Simulation summary

(010) TaPt2Si3 surface [Pmc2_1], 9.3 Å thin film by PBEsol => surface energy 2.59 J/m²
(100) AuAg2In surface [I4/mmm], 4.1 Å thin film by PET-OMat-S (machine-learned potential) => surface energy 0.70 J/m²
(001) VSn surface [I4/mmm], 14.8 Å thin film by PET-OMat-S (machine-learned potential) => surface energy 0.54 J/m²
(010) Ni7Al3 surface [C2/m], 5.4 Å thin film by HSE06 (remark: doubtful: it includes the strain energy of another functional's geometry) => surface energy 2.25 J/m²
(101) Ca5PdAg4 surface [P4/mmm], 3.5 Å thin film by HSE06 (remark: doubtful: it includes the strain energy of another functional's geometry) => surface energy 0.76 J/m²
(100) V6Mo surface [C2/m], 13.3 Å thin film by r²SCAN => surface energy 3.05 J/m²
(110) Ag2PbBr4 surface [C2/m], 4.2 Å thin film by HSE06 (remark: doubtful: it includes the strain energy of another functional's geometry) => surface energy 0.17 J/m²
(100) In2GaTe3 surface [C2/m], 6.4 Å thin film by PBEsol => surface energy 0.43 J/m²
(0001) Pd3AuBi6Sb2 surface [R-3], 4.0 Å thin film by PBEsol (remark: doubtful: the cells may differ in a second way, such as a distortion that only some of them made, so their differences needn't come from the stated change) => surface energy 0.39 J/m²
(001) CsHg2GaTe4 surface [I222], 4.7 Å thin film by HSE06 => surface energy 0.08 J/m²
(100) La2Ni2In surface [P4/mbm], 3.8 Å thin film by WC (remark: doubtful: it includes the strain energy of another functional's geometry) => surface energy 1.28 J/m²
Sc3NiZn2 [P4/mmm], (110) surface, 4.6 Å film by PBEsol => surface energy 1.43 J/m²
(100) Al3PAs2 surface [I-4m2], 7.9 Å thin film by LDA (remark: doubtful: it includes the strain energy of another functional's geometry) => surface energy 0.94 J/m²
(11-20) Hf2TaC2N surface [P3m1], 9.6 Å thin film by optB88-vdW (remark: doubtful: it includes the strain energy of another functional's geometry) => surface energy 3.45 J/m²
BaSrW2O8 [I-4m2], (100) surface, 3.9 Å film by SevenNet-l3i5 (machine-learned potential) => surface energy 0.31 J/m²
(100) Sr2Cu2ZnO2S2 surface [I4/mmm], 6.0 Å thin film by r2SCAN+D3(BJ)-ATM => surface energy 1.05 J/m²